| Crystal | Symmetry | Case | Method | Remark | Work function φ [eV] |
|---|---|---|---|---|---|
| GaNiTa(110) surface | I4mm, No. 107 | slab thickness = 12.1 Å | DFT (LDA) | - | 4.61 |
| Pd4BaGe4(001) surface | I4/m, No. 87 | slab thickness = 9.5 Å | hybrid DFT (HSE06) | - | 4.64 |
| Zn4Sc3Si2(10-10) surface | P-62m, No. 189 | slab thickness = 16.7 Å | hybrid DFT (HSE06) | - | 3.38 |
| MoTa(110) surface | P4mm, No. 99 | slab thickness = 9.0 Å | SG4 | - | 4.54 |
| SrAg2InGa | Imm2 | (010) surface, 8.9 Å film | vdW-DF-C09 | - | 3.21 |
| IrCu3 | R-3m | (11-20) surface, 3.9 Å film | r2SCAN+SOC | - | 4.46 |
| Al4CoRh5(110) surface | P4/mmm, No. 123 | slab thickness = 8.3 Å | DFT (r2SCAN) | - | 4.78 |
| Sr3AuIn3Ge2 | P-62m | (10-10) surface, 13.0 Å film | DFT (r2SCAN) | - | 2.80 |
| Sr5Sn2 | - | (001) film, about 8 Å thick, with In for the outermost Sn | hybrid DFT (HSE06) | doubtful: this k-mesh is coarse for a metal | 2.91 |
| AuInSb | P3m1 | (11-20) surface, 12.2 Å film | SOGGA | - | 4.40 |
| GaSc(100) surface | Cmcm, No. 63 | slab thickness = 11.9 Å | hybrid DFT (HSE06) | - | 3.76 |
| ordered Ba0.5Sr0.5Au2 | - | (100) surface slab, approximately 7 Å in thickness, {11-20}-oriented with respect to the parent hexagonal axes | vdW-DF-C09 | - | 2.82 |
| ZnYMgCa | - | (110) surface slab, ca. 10 Å thick, outermost calcium exchanged for lithium | DFT (r2SCAN) | - | 3.28 |
| Al2CuNiRu(100) surface | I4mm, No. 107 | slab thickness = 8.9 Å | DFT (LDA) | - | 4.36 |
| Ga3Co2RhZr3(10-10) surface | P-62m, No. 189 | slab thickness = 12.0 Å | DFT-PBEsol | - | 4.03 |
| GaAu4Hf | - | (100) surface slab, t_film ≈ 7 Å, surface ∥ parent {110}_tet | hybrid DFT (HSE06) | - | 4.78 |
| Sn2Te2Se | - | P_Se in a sheet, sublattice concentration 1/7 | DFT (r2SCAN) | - | 4.91 |
| AuFeSb4(110) surface | P2/m, No. 10 | slab thickness = 9.4 Å | WC | - | 4.56 |
| Y2MgCa(110) surface | P4/mmm, No. 123 | slab thickness = 10.6 Å | HSE12s | - | 3.09 |
| ordered Zr0.5Ti0.5Pd | - | (110) surface slab, slab thickness of about 13 Å, surface indexed in the ordered cell | vdW-DF-cx | - | 3.49 |
| GaLa5Se4(100) surface | I4/m, No. 87 | slab thickness = 19.2 Å | vdW-DF | - | 2.33 |
| In2Ir(110) surface | Fm-3m, No. 225 | slab thickness = 8.9 Å | hybrid DFT (HSE06) | - | 4.29 |
| Mg2Ba3(101) surface | P4/mmm, No. 123 | slab thickness = 8.4 Å | hybrid DFT (HSE06) | - | 2.61 |
| MoTaAs2(10-10) surface | P-3m1, No. 164 | slab thickness = 8.6 Å | hybrid DFT (HSE06) | - | 4.65 |